DFT (r2SCAN) gives O8SiTi3 (#6) an average Si-site bond length (5 nearest neighbors) of 1.737 Å.
DFT (PBE) gives Cd2Se3TeZn2 (#25) (sheared by +1.2% between the [001] and [010] axes) a strain energy per atom of 0.317 meV/atom and a shear stress σs of 0.303 GPa.
LDA (VWN) predicts that Ni (Fm-3m) (remark: doubtful) has a magnetic moment per atom of 0.00 μB per atom. Experiment gives it a saturation moment per atom of 0.606 μB (at absolute zero).
PET-OMat-S+D3(BJ) (machine-learned potential) predicts that 1T-Se2Sn (#164) has a GH of 17.40 GPa, an E_Hill of 44.87 GPa, an elastic tensor component C11 of 107.9 GPa, an elastic tensor component C12 of 34.27 GPa, an elastic tensor component C13 of 18.57 GPa and an elastic tensor component C33 of 29.91 GPa.
RPBE predicts that CdHgSe2 (P-4m2) has an elastic tensor component C44 of 17.87 GPa, a ν_VRH of 0.358, a polycrystalline P-wave velocity of 3.041 km s⁻¹, an isotropic aggregate VS of 1.431 km s⁻¹ and a Debye temperature from elastic constants of 151.3 K.
DFT (PBEsol) gives Hf3ZrO8 (P1) (+2.25% shear strain between [010] and [001]) a strain energy per atom of 1.810 meV/atom and a shear stress σs of 2.257 GPa.
DFT (PBEsol) predicts that AlAsGaP (#25) (external pressure of 3 GPa) (remark: without LO-TO splitting) has an ω_max(Γ) of 444 cm⁻¹.
DFT (PBE) predicts that Ti4C3N (R-3m) (-2.25% biaxial strain in the (0001) plane) has a density of electronic states g(E) within roughly 0.2 eV on either side of the Fermi level of 0.229 states/eV per atom, a strain energy per atom of 19.52 meV/atom and an average in-plane stress (tensile positive) of -14.05 GPa.